DFT results

film of cubic TiN(100) on tetragonal SrAu₂O₄(101)
functional: r²SCAN+rVV10
remark: this method failed a lab check: work of separation
ideal work of separation: 2.85 J m-2

I4/mmm SrGa4(112) on P-4m2 CdZnTe2(001) [zincblende (100)]
functional: r²SCAN+rVV10 with HSE06 band edges
remark: this method failed a lab check: a barrier's change between two metals on one substrate
Schottky barrier to the conduction band: 0.537 eV
Schottky barrier to the valence band: 0.992 eV

monoclinic Sc₈ZrN₆ (C2/m, #12)
functional: r2SCAN meta-GGA
average volume per atom: 14.1 A^3/atom

Tc₃W in contact with a-ZrO₂
functional: r2SCAN meta-GGA
remark: a learned potential made the glass; this method failed a lab check: effective work function on HfO₂
effective metal work function: 4.21 eV

I4/mmm WSi2(101) on Fd-3m La2Zr2O7(110)
functional: r²SCAN+rVV10 with HSE06 band edges
remark: this method failed a lab check: a barrier's change between two metals on one substrate
Schottky barrier to the conduction band: 1.75 eV
Schottky barrier to the valence band: 3.79 eV

film of CaFe2O4-type SrY₂O₄(001) on cubic GaAs(110)
functional: r²SCAN+rVV10
ideal work of separation: 0.763 J m-2
shortest distance across the interface: 1.90 angstrom
interfacial dipole energy: -1.72 eV

Cu₃Au(111)/LiNbO₃(112̄0) interface
functional: r²SCAN+rVV10
remark: this method failed a lab check: a work of adhesion's change between two substrates
ideal work of separation: 0.900 J m-2
adhesion work (no more than twice the surface energy of the metal): 0.901 J m-2
contact angle θ: 117 deg

hexagonal CdS(101̄0)/cubic Ge(100), coincidence cell 2
functional: r²SCAN+rVV10 with HSE06 band edges
band offset VBM(CdS) − VBM(Ge): -1.87 eV
band offset CBM(CdS) − CBM(Ge): -0.350 eV
observed: the interface of Ge with CdS: valence band offset = 1.75 eV (Ge's edge is the higher), conduction band offset = 0 eV (in size, amorphous Ge on cleaved CdS, photoemission)

tetragonal Ta₂Ni(110)/cubic C(111) interface
functional: r²SCAN+rVV10 with HSE06 band edges
remark: this method failed a lab check: a barrier's change between two metals on one substrate
Schottky barrier to the conduction band: 4.14 eV
Schottky barrier to the valence band: 1.17 eV

rock-salt KF(100)/trigonal La₂O₂Se(011̄1)
functional: r²SCAN+rVV10 with HSE06 band edges
band offset VBM(KF) − VBM(La₂O₂Se): -4.36 eV
band offset CBM(KF) − CBM(La₂O₂Se): 0.783 eV

monolayer ZnPS₃ stacked on monolayer PtSe₂
functional: r²SCAN+rVV10
binding energy E_b: 14.3 meV/Å²
d_interlayer: 3.49 angstrom
interface dipole potential step: -0.126 eV

cubic GaSb(110)/orthorhombic CaB₂O₄(001)
functional: r²SCAN+rVV10 with HSE06 band edges
band offset VBM(GaSb) − VBM(CaB₂O₄): 4.17 eV
band offset CBM(GaSb) − CBM(CaB₂O₄): -2.44 eV

Sb2Te3 on MoTe2
functional: r²SCAN+rVV10 with HSE06 band edges
band offset CBM(Sb₂Te₃) − CBM(MoTe₂): -0.718 eV

film of trigonal TiSe₂(0001) on hexagonal PtSn(101̄0)
functional: r²SCAN+rVV10
ideal work of separation: 0.663 J m-2
shortest distance across the interface: 2.69 angstrom
contact potential difference Φ(TiSe₂) − Φ(PtSn): 1.05 eV

Pnma LaBO3(011) on P63/mmc WSe2(0001)
functional: r²SCAN+rVV10
ideal work of separation: 0.402 J m-2
shortest distance across the interface: 3.26 angstrom
interfacial dipole energy: -0.262 eV

film of tetragonal YB₄(110) on hexagonal Hf(101̄0)
functional: r²SCAN+rVV10
ideal work of separation: 4.20 J m-2
shortest distance across the interface: 2.33 angstrom
contact potential difference Φ(YB₄) − Φ(Hf): 0.768 eV

film of hexagonal BeO(112̄0) on hexagonal CdSe(101̄0)
functional: r²SCAN+rVV10
ideal work of separation: 0.274 J m-2
shortest distance across the interface: 2.40 angstrom
interfacial dipole energy: -0.394 eV

Ibam Ba2ZnAs2(010) on Pm-3m Ca3SnO(110), fit 2
functional: r²SCAN+rVV10
ideal work of separation: 0.758 J m-2
shortest distance across the interface: 2.84 angstrom
interfacial dipole energy: -0.276 eV

film of hexagonal MoTe₂(0001) on fluorite CaF₂(111)
functional: r²SCAN+rVV10
ideal work of separation: 0.260 J m-2
shortest distance across the interface: 3.22 angstrom
interfacial dipole energy: 0.180 eV

alpha-PbBiVO₅
functional: r2SCAN meta-GGA
average volume per atom: 16.2 A^3/atom

Zr₃Hf in contact with a-Al₂O₃
functional: r²SCAN with HSE06 band edges
remark: a learned potential made the glass; doubtful
Schottky barrier to the valence band: 4.64 eV

film of AlB2-type YSi₂(112̄0) on β-W(111)
functional: r²SCAN+rVV10
ideal work of separation: 4.24 J m-2
shortest distance across the interface: 2.43 angstrom
contact potential difference Φ(YSi₂) − Φ(W): -0.638 eV

monolayer WSi₂N₄ stacked on monolayer Mo₀.₇₅W₀.₂₅Te₂
functional: r²SCAN+rVV10 with HSE06 band edges
remark: this method failed a lab check: barrier for holes
band offset VBM(Mo₀.₇₅W₀.₂₅Te₂) − VBM(WSi₂N₄): 0.753 eV

film of orthorhombic Ag₃Sn(100) on CsCl-type NdCd(110)
functional: r²SCAN+rVV10
ideal work of separation: 1.99 J m-2
shortest distance across the interface: 2.87 angstrom
contact potential difference Φ(Ag₃Sn) − Φ(NdCd): 0.997 eV

film of rhombohedral KNdS₂(101̄4) on cubic GaAs(110)
functional: r²SCAN+rVV10
ideal work of separation: 0.525 J m-2
shortest distance across the interface: 2.40 angstrom
interfacial dipole energy: -0.921 eV

Cm AlGa3N4(010) [wurtzite (11-20)] on R-3m CdCN2(01-12)
functional: r²SCAN+rVV10 with HSE06 band edges
band offset VBM(AlGa₃N₄) − VBM(CdCN₂): 0.469 eV
band offset CBM(AlGa₃N₄) − CBM(CdCN₂): 0.604 eV

film of L12 Ni₃Si(111) on fcc Cu(100), coincidence cell 4
functional: r²SCAN+rVV10
ideal work of separation: 3.62 J m-2
shortest distance across the interface: 2.33 angstrom
contact potential difference Φ(Ni₃Si) − Φ(Cu): 0.496 eV

Fm-3m ScB12(110) on F-43m LuNiSb(110)
functional: r²SCAN+rVV10
remark: this method failed a lab check: work of separation
ideal work of separation: 2.71 J m-2

Bi(0001)/SnO₂(100) interface
functional: r²SCAN+rVV10 with HSE06 band edges
Schottky barrier to the conduction band: -0.610 eV

film of TiSi₂(010) [Fddd] on orthorhombic SrCaGe(001)
functional: r²SCAN+rVV10
remark: this method failed a lab check: work of separation
ideal work of separation: 1.74 J m-2

cubic HfRu(110)/ε-GaSe(0001) interface
functional: r²SCAN+rVV10 with HSE06 band edges
remark: this method failed a lab check: a barrier's change between two metals on one substrate
Schottky barrier to the conduction band: 0.484 eV
Schottky barrier to the valence band: 1.30 eV

monolayer CdCl₂ stacked on monolayer ZrNI
functional: r²SCAN+rVV10 with HSE06 band edges
band offset CBM(CdCl₂) − CBM(ZrNI): 0.636 eV